Calculated properties

With r²SCAN, we obtain for SrPd2Pt3 (P6/mmm) a ρλ product along the least favorable axis of 14.9 ×10⁻¹⁶ Ω m².
With r²SCAN, we obtain for tetragonal Ba2Ag2CoO2Se2 (I4/mmm, no. 139) a principal EFG component V_zz at the Co site of -2.03 ×10²¹ V/m², an asymmetry parameter of the electric field gradient at Co of 0.16, a magnitude of C_Q(Co) of 20.7 MHz, a position of the highest-frequency peak in the cobalt NQR spectrum of 4.41 MHz, a principal EFG component V_zz at the O site of 7.57 ×10²¹ V/m² and an asymmetry parameter of the electric field gradient at O of 0.36.